## a-In-Ga-O (cation ratio In:Ga = 1:5), O atom (bonded to 2 Ga; to 3 Ga without the defect; 1.68 Å from the defect) at an O vacancy with two H 4.2 and 7.2 Å away (charge +2; as one H on metal and a hydroxyl; the missing O was bonded to 3 Ga; the metals nearest to the vacant site are Ga at 1.9 Å, Ga at 2.2 Å, Ga at 2.3 Å, Ga at 3.0 Å and Ga at 3.0 Å)
LAK on r2SCAN geometries results
remark: such values missed their lab check; a learned potential made the glass
oxygen-17 quadrupolar coupling C_Q: 5.54 MHz

## a-In-Zn-O (cation ratio In:Zn = 5:1), O atom (bonded to 2 In and 1 Zn at 1.93 to 2.13 Å), defect-free, melt-quenched sample 5
HSE06 on r2SCAN geometries results
remark: such values missed their lab check; a learned potential made the glass
oxygen-17 quadrupolar coupling C_Q: 5.49 MHz

## wurtzite ZnO in P63mc, As on O's site, net spin 0 μB at charge +3 and 1 μB at charge +2
DD-r2SCAN results
remark: it has rearranged away from the named sites; the same atoms are lower as another defect; one charge is never the lowest (negative U)
mass-weighted displacement ΔQ between charge states +3 and +2: 13.61 amu^½ Å
maximum ionic displacement between the +3 and +2 charge states: 1.01 Å

## gaseous GeH2I2, name: diiodogermane
G0W0@ωB97X-D3(BJ)//ωB97X-D3(BJ) results
remark: not checked against measurements
binding energy of the occupied level numbered 8 from the HOMO, degenerate sets counted once: 21.2 eV
binding energy of the occupied level numbered 9 from the HOMO, degenerate sets counted once: 22.2 eV

## wet-etch step in which OH⁻, with N(CH3)4⁺ present, breaks the Si-Si bond of SiH-Si at a corner of a ten-atom silicon cluster terminated by H (cluster model of the (111) Si face), in aqueous solution, 3 additional explicit water molecules, 1 M preassociated etchant, associative pathway
PBE0-D3(BJ)/SMD//B3LYP-D4 results
remark: this method missed its lab check
ΔG of the reactant complex vs. separated reactants (25 °C): 25.5 kJ/mol
ΔG‡(TS1) vs. separated reactants (Si–O formation, 25 °C): 52.3 kJ/mol
free energy of intermediate 1 (adduct) at 25 °C with respect to the separated reactants: 26.8 kJ/mol
Gibbs free energy of the second intermediate (bond cleaved, new group on the central atom) relative to the separated reactants at 25 °C: 28.5 kJ/mol
G_rel of the 3rd TS (H transfer, T = 25 °C, zero at separated reactants): 49.4 kJ/mol
Gibbs free energy of the product complex relative to the separated reactants at 25 °C: -27.2 kJ/mol

## a shorted capacitor of wurtzite Al0.67Sc0.33N (0001) between Ti-ended TiN(111) electrodes, 8 cation planes thick, ordered alloy with zigzag chains of the rarer cation, rock-salt TiN strained to fit the film, abrupt single-domain model, with Nb in place of the metal of the electrode's first plane at its top interface
LDA on r2SCAN+rVV10 geometries results
remark: not checked against measurements; the electrode is strained by up to 5.6%; such voltages were far off in lab checks, mostly with the wrong sign
built-in voltage V_bi (top minus bottom electron barrier, D = 0): -0.04 V

## short-circuited Rh(001)/PbTiO3(001)/Rh(001) capacitor with a tetragonal P4mm film, 16 cation planes thick, ending in TiO2 below and PbO above, fcc Rh strained to fit the film, abrupt single-domain model, polarized away from the top interface, planes counted from the interface that the polarization points away from
r2SCAN+rVV10 results
remark: not checked against measurements
cation–anion polar displacement along the film normal in cation plane 1: 0.38 Å
cation–anion polar displacement along the film normal in cation plane 2: 0.20 Å
cation–anion polar displacement along the film normal in cation plane 3: 0.31 Å
cation–anion polar displacement along the film normal in cation plane 4: 0.23 Å
cation–anion polar displacement along the film normal in cation plane 5: 0.30 Å
cation–anion polar displacement along the film normal in cation plane 6: 0.24 Å

## CH3N(CH)CH2(ads) on RuAl(110) with Al/Ru termination
rev-vdW-DF2 results
remark: this method missed its lab check
formation energy relative to CH4(g), NH3(g) and H2(g): 2.78 eV

## CH3CH(CH3)NH(ads) → CH3CH(CH3)N(ads) + H(ads) on Al/Cu-terminated θ-CuAl2(101)
harmonic transition-state theory on RPBE//rev-vdW-DF2 results
log10(k_f/s⁻¹) at 200 °C: -1.0
log10(k_f/s⁻¹) at 300 °C: 1.5
log10(k_f/s⁻¹) at 400 °C: 3.3
lg(k_rev/s⁻¹) at 300 °C, site-normalised, unit coverages: 1.4

## hexagonal TaN in #187, isolated 3.03 nm thick (0001) slab, atomic layers: 21, termination: Ta on both faces
r2SCAN meta-GGA results
remark: magnetic here, unlike the bulk, perhaps spuriously; functionals differ widely on its moments; another spin state competes
density of states at the Fermi level: 0.130 states/(eV atom)

## bare monoclinic ZrO2(-111), reaction Zr(CH3COO)2* + CH3COOH(g) → Zr(CH3COO)3* + H* (on O) at a top Zr atom (originally bonded to 6 O), 1.33 nm² cell
rev-vdW-DF2//r2SCAN+rVV10 results
remark: not checked against measurements; a state may be metastable
ΔE_rxn for the ligand-uptake step: -1.70 eV

## diamond-cubic Ge in #227, nitrogen–nitrogen defect pair (N_Ge–N_Ge), q = 0, D_3d, experimental lattice constants
r2SCAN meta-GGA results
remark: the cell may be too small
mean bond length d_N–Ge from the second N of the defect pair to its 3 nearest Ge atoms (64-atom host supercell, 1×1×1 k-mesh): 1.940 Å
mean separation of one of the defect's two nitrogen atoms from 3 neighbouring germanium atoms in a cell of 64 lattice sites sampled at one k-point: 1.940 Å
total spin magnetic moment: 0 μB

## an extra Rh atom in amorphous GeS2, Fermi level at mid-gap
DD-PBE0 on r2SCAN geometries results
remark: not checked against measurements; a learned potential made the glass; no lower charge was tried; the guest binds to a flaw of the glass in some cells
q of the most stable charge state: -1 e

## uncovered Co(0001) surface, reaction F* + H* → HF (ligand's removal by adsorbed hydrogen; following HF → F* + H*), A = 0.84 nm² per surface cell
r2SCAN+rVV10 results
remark: not checked against measurements
activation energy barrier (E_a): 1.78 eV
E_b,rev referenced to the adsorbed products: 0.52 eV

## C in Fd-3m, N on C's site next to Sn on C's site, charge -1, Cs symmetry, local vibrational mode: the only one, an asymmetric C-N-C stretch
r2SCAN meta-GGA results
Δω_harm (¹⁴N → ¹⁵N at the defect N): -29.3 cm⁻¹

## WSSe bilayer sliding from AbA BcB to AbA CaC stacking, lower layer Se-W-S and upper layer S-W-Se from the bottom, vertical pressure P_z = 4 GPa, site labels in bottom-up order, uppercase anions
r2SCAN+rVV10 results
remark: this method missed its lab check
Frenkel–Kontorova width of a shear-type domain wall: 2.77 nm

## initially bare α-MoO3(010), after adsorbing 7.0 HBr per nm², 1.29 nm² cell
r2SCAN+rVV10 results
remark: a rebuilt layer, which a real surface needn't reach; from a provisional projection; the slab may be too thin
mean ICOHP of the intact O–Mo back bonds before modification, for surface O bonded to 1 H of the added atoms: -5.21 eV
mean ICOHP of the intact O–Mo back bonds after modification, for surface O bonded to 1 added H: -5.30 eV

## a Si dangling bond (backed by two Si and one Ge) near the interface of HfO2/SiO2 on Si0.75Ge0.25(001) strained to Si, 0.4 Å into the Si0.75Ge0.25 from interface 1, the upper (001) face of Si0.75Ge0.25 against SiO2, total charge 0, reaction: Si-H + HF → Si-F + H2
HISS results
remark: one path at one site in one model; the molecule starts bonded to another atom; not checked against measurements
energy barrier from the initial state to the transition state: 2.48 eV
total-energy change from initial to final state: -0.20 eV

## Si on Al's site near the interface of Al2O3 on Si(001), 1.6 Å into the amorphous Al2O3 from interface 2, the lower (001) face of Si against Al2O3, at a site bonded to 4 O
TASK results
remark: one site in one model; one charge is only metastable; the same calculation in HSE06 missed its lab check
energy of the +1/-1 charge transition level above the valence-band maximum of silicon: 1.18 eV

## wurtzite GaN in #186, zinc–vacancy defect pair (Zn_Ga–V_Ga), charge -1, spin 3/2, about C1 symmetry, nucleus: Ga with 4 N at 1.93 to 1.95 Å, 5.16 Å from the atom with the most spin
HSE06 hybrid DFT results
Voronoi atomic spin population ρ: -0.003 electrons
l = 0 projected spin population in the atom's PAW sphere: -0.006 electrons
spin-up minus spin-down p occupation in the atom's PAW sphere: -0.011 electrons
d-orbital spin population in the atom's PAW sphere: 0.010 electrons

## 3-layer stack of α-In2Se3 (fourfold side down) in AbBcA CaAbC BcCaB stacking, site order: bottom to top, uppercase = anion
DFT-LDA results
remark: not checked against measurements; rough, as the gap is nearly or fully closed
interlayer spacing between layers 1 and 2 from the bottom (nearest atomic planes): 2.912 Å
interlayer spacing between layers 2 and 3 from the bottom (nearest atomic planes): 2.912 Å

## homogeneous gas reaction in which RhCl(CO) oxidatively adds H2S to afford RhH(SH)Cl(CO)
PBE0-D3(BJ)//ωB97X-D3(BJ) results
remark: the same calculation in ωB97M-V missed its lab check on activation energies
298 K activation enthalpy for the singlet channel measured from the separated-reactant asymptote: -80.1 kJ/mol

## bixbyite In2O3 in #206, boron at the indium position, B displaced from the C2 In site on relaxation, q = +2, without phonon-carrier scattering
PBEsol (partly with r2SCAN force constants) + T-matrix and Boltzmann transport results
remark: the same calculation in r2SCAN missed its lab check on dopants that give free carriers; the defect's scattering is probably a little low
κ_L at 300 K with 1 × 10¹⁷ defects/cm³: 12.8 W m-1 K-1
lattice component of the thermal conductivity at 300 K with 1 × 10¹⁸ defects per cm³: 12.7 W m-1 K-1
κ_lat(300 K) at a defect concentration of 1×10¹⁹ cm⁻³: 12.1 W m-1 K-1
lattice thermal conductivity at 300 K for a defect concentration of 1 × 10²⁰ cm⁻³: 9.24 W m-1 K-1

## α-cristobalite SiO2(101) with a single-silanol surface concentration of 4.9 × 10¹⁴ cm⁻², reaction In-O-H* + SiCl4 → In-O-SiCl3* + HCl (next cycle's ligand exchange; following O-H* + InMe3 → O-InMe2* + CH4 and then O-InMe2* + H2O → O-InMe(OH)* + CH4 and then O-InMe(OH)* + H2O → O-In(OH)2* + CH4; the grafted In is bonded to one O and one OH of the surface), in-plane supercell area of 1.63 nm²
HSE06-D3(BJ)//r2SCAN+rVV10 results
remark: other bonds change too; the starting surface has a lower form
calculated energy gap of the reacted thin slab including surface states once any gaseous product has left: 6.32 eV
slab HOMO energy vs. vacuum after reaction (any gas-phase product removed): -8.82 eV
energy of the slab's lowest unoccupied state relative to the vacuum level after reaction and removal of any gas-phase product: -2.50 eV

## atomic Cl on the Rh(110) surface, 1.6 Cl atoms/nm², most stable site
rev-vdW-DF2 results
Cl z-coordinate relative to the top atoms of the clean slab (positive towards vacuum): 1.98 Å
nearest Cl–Rh separation: 2.36 Å
net Bader charge of Cl: -0.40 e

## wurtzite AlN in #186, hafnium–scandium defect pair (Hf_Al–Sc_Al), q = 0, S = 1/2, approximately C1 symmetry
r2SCAN on HSE06 geometries results
total spin population on the Al atoms: 0.16 electrons
total spin population on the Hf atoms: 0.27 electrons
total spin population on the N atoms: 0.27 electrons
total spin population on the Sc atoms: 0.30 electrons

## CH3CH(CH3)NCCH3 adsorbed on Al-terminated NiAl(100)
optB88-vdW//rev-vdW-DF2 results
remark: the same calculation in rev-vdW-DF2 missed its lab check
formation energy relative to CH4(g), NH3(g) and H2(g): 2.30 eV

## amorphous WO3, reaction W-O + H2S → W-SH + H-O of one molecule with one W-O bond, at one 2.02 Å bond picked as typical, with the attacked W bonded to 5 O, and the leaving O to 2 W at an angle of 170° to the bond
PBE0-D3(BJ) on r2SCAN+rVV10 geometries results
remark: barely checked against measurements; a learned potential made the glass; its cells are open ones, with large voids; probably about 0.2 eV too low, to judge by coupled cluster on molecules; the search is unsure in glasses with a metal; the attacked bond doesn't fully break
saddle-point energy (isolated molecule + pristine glass taken as zero): 0.36 eV

## hydroxylated monoclinic HfO2(-111), with 2.3 terminal OH and 2.3 bridging OH per nm², C atom (in C12H30HfN3; bonded to 2 H, N, C and Hf) of the adsorbed product of the step O-H* + Hf(NEt2)4 → O-Hf(NEt2)3* + HNEt2, coverage 0.76 per nm²
r2SCAN ΔSCF on r2SCAN+rVV10 geometries results
remark: not checked against measurements; the product may have lower forms
core-level C 1s binding-energy shift (relative to C bonded to 2 H, N and C in gaseous Hf(NEt2)4, a mean over 8 such atoms): 0.03 eV
initial-state part of the C 1s shift (relative to C bonded to 2 H, N and C in gaseous Hf(NEt2)4, a mean over 8 such atoms): 1.16 eV
final-state (screening) part of the C 1s shift (relative to C bonded to 2 H, N and C in gaseous Hf(NEt2)4, a mean over 8 such atoms): -1.13 eV

## the reaction SiH3Cl* → SiH3* + Cl* on Si-terminated IrSi(011) (axes b < a < c) precovered with 4.4 PF3 per nm², 1.57 nm² cell
harmonic transition-state theory on rev-vdW-DF2 results
remark: this method missed its lab check on clean surfaces' barriers; only an estimate, as no saddle converged
log10(k_f/s⁻¹) at 200 °C: 4.7
log10(k_f/s⁻¹) at 300 °C: 5.6
log10(k_f/s⁻¹) at 400 °C: 6.2
log10 of the reactive sticking probability at 300 °C, assuming no blocking by the layer: -7.5

## Pd(111) (clean surface), surface Pd atom (bonded to 9 Pd, and to Al of the adsorbate; level with the adsorbate-free surface's top heavy atom; one of 2 alike) beside the adsorbed product of the step AlMe3 → AlMe2* + Me*, θ = 0.95 nm⁻²
PBEsol ΔSCF on r2SCAN+rVV10 geometries results
remark: its lab check passed, but had no case like this; the product may have lower forms
BE(Pd 3d5/2) relative to the Fermi edge with single-line experimental calibration: 335.34 eV
Pd 3d5/2 relative binding energy (substrate line set to zero): 0.26 eV

## an O vacancy with added 2 H near the interface of monoclinic HfO2(001) on amorphous SiO2, 0.7 Å into the monoclinic HfO2 from interface 1
HSE06 hybrid DFT results
remark: one site in one model
total spin magnetisation in charge state 0: 0.00 μB